Computed values

[rev-vdW-DF2] O2 adsorbed on Ir(111) precovered with 2.9 CH2CHCH2 per nm², 1.03 nm² cell: q_ads (Bader) = -0.82 e, work function shift upon adsorption = 0.26 eV, maximum harmonic vibrational wavenumber of the adsorbate = 635 cm⁻¹
[rev-vdW-DF2] CH₃CHCHC* on Ru(0001): q_ads (Bader) = -0.56 e, change in work function due to adsorption of one adsorbate per 1.02 nm² = -0.67 eV, maximum harmonic vibrational wavenumber of the adsorbate = 3030 cm⁻¹
[rev-vdW-DF2] CH₃CH₂CHC on CsCl-structured RuSi(110), mixed Ru/Si termination: q_ads (Bader) = -1.02 e, change in work function due to adsorption of one adsorbate per 0.97 nm² = -0.46 eV, maximum harmonic vibrational wavenumber of the adsorbate = 3011 cm⁻¹
[r²SCAN+rVV10] MeNH2 adsorbed on bare Si(100), with buckled dimers (p(2×2)), associative (non-dissociative) adsorption at 0.85 nm⁻²: adsorbate net charge from Bader analysis = -0.01 e, vacuum energy level shift on adsorption = -0.93 eV